Calculated properties

formula & symmetry & system & method & remark & result \\
\hline
interstitial O in amorphous In-Ga-Zn oxide (In:Ga:Zn = 2:1:1) & - & at a site where it rests at charge 0 as a peroxide ion, with O bonded to In at 2.18 Å, Ga at 2.19 Å, In at 2.24 Å, and O bonded to In at 2.11 Å, Fermi level at the conduction band minimum, against ½O2 & HSE06 & a learned potential made the glass; not checked against measurements, and a related check on crystals missed; a single hole may be bound too weakly; one site in one model; a lower form of another sort isn't counted & formation energy in charge state -1 0.78 eV \\
amorphous oxide of In and Ga in the atomic ratio 1:1 & - & O atom (neighbours In at 2.03 Å (which has 5 O), In at 2.04 Å (6 O), In at 2.10 Å (6 O)), defect-free, quenched sample 7, 1 eV broadening, energy scale calibrated to ZnO's measured peak & LAK with a full core hole on r²SCAN geometries & such values missed their lab check; a learned potential made the glass & O K-edge onset energy (σ = 0.25 Mb) 531.67 eV; O K-edge XAS intensity-weighted average energy (IWAE, 528–548 eV) 538.54 eV; O K-edge XAS peak position (1st of 2 peaks) 533.5 eV; E_peak (O K-edge XAS, 2nd of 2 peaks) 539.1 eV \\
4H-silicon carbide & P63mc, No. 186 & Cl incorporated on the C sublattice neighboring B incorporated on the C sublattice, 4H polytype, charge +1, spin 1/2, on the hexagonal site of C and the quasi-cubic site of C, about Cs symmetry, nucleus: Si with 4 C at 1.88 to 1.91 Å and 1 Si at 2.62 Å, 2.62 Å from the atom with the most spin, mean of 2 alike & r²SCAN on HSE06 geometries & the isotropic part lacks core polarization & isotropic HFCC of ²⁹Si -21.4 MHz; axial component b of the ²⁹Si hyperfine tensor (A∥ = a + 2b) -0.81 MHz \\
HZO & Pc, No. 7 & interstitial H neighboring Si incorporated on the Hf sublattice, polar orthorhombic phase, Hf and Zr in alternate (001) planes, charge 0, spin 1/2, about C1 symmetry, nucleus: H with 1 O at 1.00 Å, part of the defect, 1.89 Å from the atom with the most spin & DD-PBE0 on HSE06 geometries & this charge is never the stable one & isotropic ¹H HFCC a_iso -1.99 MHz; axial component b of the ¹H hyperfine tensor (with A∥ = a + 2b) 35.4 MHz; ∫(ρ↑ − ρ↓) dV over the atom's Voronoi cell 0.219 electrons \\
gas-phase dissociative ionization e⁻ + MoCp(OMe) → MoCp⁺ + OCH3 + 2 e⁻ & - & - & CCSD(T)//ωB97X-D3(BJ) & not checked against measurements & thermodynamic threshold (T = 0 K) 10.86 eV \\
Mg_5 on Ru(0001)-(2×2)-O (0.25 ML, hcp sites) & - & lowest form found, unreacted with the surface & r²SCAN+rVV10 & this method missed its lab check; a much lower form may have been missed; a larger cell may hold a lower, longer shape; rests on an intact structure that is metastable against reacting with the surface; the slab's magnetism may be an artefact & cluster binding energy per atom vs. separated adatoms on the surface (positive = bound) -0.06 eV; binding energy of one atom to the rest of the adsorbed cluster, relative to an isolated adatom (positive if bound) -0.22 eV; E/atom above the bulk metal -0.64 eV; Eb/n relative to isolated gas-phase atoms (positive = bound) 2.46 eV; fragmentation energy, N → 3 + 2 atoms, both fragments adsorbed -0.37 eV \\
NH2 on an AlN(10-10) slab terminated by one OH per top Al atom and one H per top N atom & - & coverage 1.08 per nm², intact & HSE06-D3//r²SCAN+rVV10 & not checked against measurements; the surface is metastable, as it has a lower form & adsorption energy, negative when adsorption is favourable -0.39 eV \\
β-silicon nitride & - & Ag incorporated on the Si sublattice, charge -2, spin 1/2, about Cs symmetry, nucleus: Ag with 4 N at 2.04 to 2.09 Å, part of the defect and with the most spin & HSE06 & - & ∫(ρ↑ − ρ↓) dV over the atom's Voronoi cell 0.422 electrons; site-projected net spin of s character (PAW sphere) -0.003 electrons; PAW-sphere p spin population of the atom 0.012 electrons; Nd↑ − Nd↓ in the atom's PAW sphere 0.379 electrons; f-projected spin magnetization within the atom's PAW sphere 0.001 electrons \\
zirconium disilicide & Cmcm, No. 63 & interstitial O, most stable site, O next to 1 Si and 1 Zr, O taken from H2O with release of H2 & r²SCAN+rVV10 on rescaled r²SCAN geometries & not checked against measurements & dissolution energy neglecting zero-point vibrations 0.97 eV; ΔE_sol (with r2SCAN ZPE correction) 0.75 eV \\
bare Rh(111) & - & ordered monolayer of the phosphonic acid C4H11O3P (R-PO(OH)2 → RPO3H* + ½ H2, R = butyl) & rev-vdW-DF2 & not checked against measurements; a small difference, which magnifies errors & reaction energy ΔEr per molecule inserted into the monolayer (from 3.22 to 4.02 molecules/nm², negative if downhill) -1.7 eV; reaction energy ΔEr per molecule inserted into the monolayer (from 4.02 to 4.60 molecules/nm², negative if downhill) -1.6 eV \\
amorphous oxide of In and Zn in the atomic ratio 2:1 & - & In atom (bonded to 6 O; 2.75 Å from the defect) (the lower in coupling of 2 such) at interstitial H (charge -1; as a hydroxyl; nearest metals In at 2.4 Å, In at 2.7 Å, In at 2.7 Å, In at 2.8 Å and Zn at 2.8 Å) & LAK on r²SCAN geometries & such values missed their lab check, which had only other elements; a learned potential made the glass; the structure isn't a minimum in HSE06; it may ionize in a larger cell; metals trap two of the electrons, and in HSE06 such forms are almost never as stable as charge +1 & nuclear quadrupole interaction constant C_Q(¹¹⁵In) -173 MHz \\
free-standing (100) slab of tetragonal (P42/nmc) HfO2 with 3 cation layers & - & indexed on a 3.6 × 3.6 × 5.2 Å cell, bare & r²SCAN+rVV10 & not checked against measurements; the film left that phase as it relaxed, and what it became depends on the search; the k-mesh can miss a band edge & ionization energy of the surface with the higher vacuum level 7.93 eV; ionisation energy I measured to the lower of the slab's two vacuum levels 7.42 eV; χ (face with higher E_vac) 3.11 eV; electron affinity χ at the face with the lower vacuum level 2.60 eV; calculated E_gap (counting any surface states) 4.82 eV \\
germanium & - & Ag substitutional, in its lowest form at each charge & HSE06 & the spin is unsure & Ω_rel for q = +1 with EF at the valence-band maximum 5.6 Å³; relaxation volume at charge +1, Fermi level at the bottom of the conduction band 13.7 Å³; lowest (most negative or least positive) strain derivative of the formation energy among defect orientations, (001) biaxial tension, charge state +1, Fermi level at the valence band maximum -103 meV/%; maximum dE_f/dε over defect orientations for biaxial tensile strain in the (001) plane, q = +1, EF at the VBM 108 meV/%; strain derivative of the defect formation energy for uniaxial stress along [110] (tensile strain positive), charge state +1, EF at the VBM, minimum over defect orientations -50 meV/%; upper limit over orientations of the formation energy vs. tensile strain slope, uniaxial stress along [110], charge +1, Fermi energy at the valence band edge 53 meV/% \\
bare TiN(100) & - & reaction TiCl4 → TiCl3* + Cl* (dissociative adsorption), 1.16 nm² cell & rev-vdW-DF2//r²SCAN+rVV10 & not checked against measurements & pre-reaction adsorption energy, negative when bound -3.84 eV \\
hexafluorobutadiene adsorbed on bare GaAs(110) & - & coverage 0.74 per nm², intact & RPBE-D3//r²SCAN+rVV10 & the same calculation in r2SCAN+rVV10 missed its lab check & adsorption energy, negative when adsorption is favourable -0.65 eV \\
gas-phase reaction Hf(MeCp)2(CH3)2 + Si(NH2)4 → Hf(MeCp)(CH3)2(NH2) + Si(NH2)3(cyclo[C(CH3)CHCHCHCH]) & - & second reactant: a molecular model of an amino group; surface modeled: silicon nitride & PBE0-D3(BJ)//ωB97X-D3(BJ) & not checked against measurements & enthalpy change from reactants to products at 298 K 148.8 kJ mol⁻¹ \\
Co impurity at the coincidence interface of (110)-oriented Mo and (0001)-oriented Ru & - & one solute atom per 1.05 nm², matched at 15:16 surface cells, rotated by 24.7°, Ru strained by 3% and 0.9% & r2SCAN & not checked against measurements; an idealized interface, with no sites tried inside the Ru & E(solute on Ru fracture surface) − E(substitutional solute in bulk Mo) 0.16 eV \\
6-atom Re cluster on bare W-terminated WC(0001) & - & lowest form found, unreacted with the surface & r²SCAN+rVV10 & this method missed its lab check & cluster binding energy per atom vs. separated adatoms on the surface (positive = bound) 0.60 eV; binding energy of one atom to the rest of the adsorbed cluster, relative to an isolated adatom (positive if bound) 1.36 eV; E/atom above the bulk metal 1.09 eV; Eb/n relative to isolated gas-phase atoms (positive = bound) 6.87 eV; fragmentation energy, N → 4 + 2 atoms, both fragments adsorbed 2.08 eV; fragmentation energy, N → 3 + 3 atoms, both fragments adsorbed 2.35 eV \\
the product complex of the gas-phase protolysis SiH3N(CH3)2 + H2O2 → SiH3OOH + HN(CH3)2 & - & singlet & ωB97X-D3(BJ) & - & ΔS(298 K, 1 bar) relative to separated reactants -145.9 J/(mol K); N–H bond length (additional bond between the reactants) 1.75 Å; MBO(N–H) for the additional bond between reactants 1 and 2 0.12; sum of Hirshfeld atomic charges Σq over the fragment from reactant 1 0.14 e \\
H-terminated Si(111) & - & reaction CH3(g) + H* → CH4(g) (abstraction by a radical) at a surface Si atom, 1.15 nm² cell & rev-vdW-DF2//r²SCAN+rVV10 & r2SCAN+rVV10 missed its lab check on barriers & energy barrier measured from the adsorbed state -0.01 eV; ETS relative to separated reactants -0.12 eV; Ea,rev (from adsorbed products) 1.29 eV; overall activation energy, largest rise from any state to a later one, with desorption included 0.10 eV \\
terminal O atom attached to only one Si near the a-SiO2/monolayer MoS2 heterointerface & - & 3.4 Å into the amorphous SiO2 from interface 2 & TASK & one site in one model; shallow levels aren't counted & thermodynamically stable charge state for a Fermi energy at the VBM of single-layer MoS2 0.00 e; stable charge state with the Fermi level at the conduction band minimum of monolayer MoS2 -1 e \\
β-PbF2(111) & - & ligand transfer F* + Si(CH3)4 → CH3* + SiF(CH3)3, which hands CH3 to a top Pb atom (originally bonded to 7 F), 1.35 nm² cell & ωB97M-V//r²SCAN+rVV10 & r2SCAN+rVV10 missed its lab check on barriers; a lower path may exist; a surface atom is also pulled from its site; may include a rearrangement of the surface & reverse activation barrier relative to the adsorbed products 1.20 eV \\
H at an interstitial site in amorphous In-Si-Zn oxide (In:Si:Zn = 3:1:2 at. ratio) & - & - & HSE06 & a learned potential made the glass; not checked against measurements; in r2SCAN it would probably ionise first at some sites; a larger cell would probably lower r2SCAN's barrier at some sites & SD over sites of the lowest one-hop barrier from H on a metal to a hydroxyl, charge state -1 0.36 eV \\
Σ5 (310)[001] symmetric tilt grain-boundary diffusion of interstitial F in CsCl-type IrAl & - & - & r2SCAN & not checked against measurements & migration barrier Em, [001] direction 0.74 eV; migration barrier Em, [1-30] direction 3.67 eV; excess migration barrier over bulk for the easiest direction 0.25 eV; migration barrier in the easiest direction minus the bulk's, plus the segregation energy -3.59 eV \\